According to rev-vdW-DF2//r2SCAN+rVV10, MoOCl4 adsorbed on a full inhibitor layer of butylphosphonic acid (bound by BuPO3H2 + OH* → PC4H10O3* + H2O; 3.4 per nm²), less one molecule per cell, on amorphous SiO2 with 4.1 OH/nm² (A = 1.45 nm² per cell) (remark: not checked against measurements; one patch of a glass that a learned potential made; the slab has a lower form) has a molecular E_ads, negative for exothermic adsorption of -1.22 eV.

At the rev-vdW-DF2//r2SCAN+rVV10 level, MoO2Br2 adsorbed on bare Ru(0001) (1.01 nm² cell) (remark: this method missed its lab check on desorption; the adsorbed molecule has a nearly broken bond) shows a molecular E_ads, negative for exothermic adsorption of -3.67 eV.

At the r2SCAN+rVV10 level, HfCl4 adsorbed on a full inhibitor layer of (dimethylamino)dimethyl(octyl)silane (bound by SiMe2(nOct)(NMe2) → SiC11H26N* + CH3*; 1.3 per nm²), less one molecule per cell, on clean W(110) (A = 1.48 nm² per cell) (remark: not checked against measurements) shows a molecular E_ads, negative for exothermic adsorption of -2.61 eV.

According to ωB97M-V//r2SCAN+rVV10, HfCl4 adsorbed on a full inhibitor layer of 1,2-ethanedithiol (bound by ethanedithiol + NH2* → C2H5S2* + NH3; 3.4 per nm²), less one molecule per cell, on amorphous Si3N4 with 4.3 NH2 and 4.3 NH per nm² (1.16 nm² cell) (remark: not checked against measurements; one patch of a glass that a learned potential made; the reference layer relaxed to a lower form; the slab has a lower form) has a molecular E_ads, negative for exothermic adsorption of -1.48 eV.

According to rev-vdW-DF2//r2SCAN+rVV10, tetrakis(dimethylamido)hafnium adsorbed on a full inhibitor layer of butylphosphonic acid (bound by BuPO3H2 → PC4H10O3* + ½ H2; 5.6 per nm²) on clean (100)-oriented TiN surface (A = 1.78 nm² per cell) (remark: not checked against measurements; its electronic state is in doubt) has a molecular E_ads, negative for exothermic adsorption of -0.48 eV.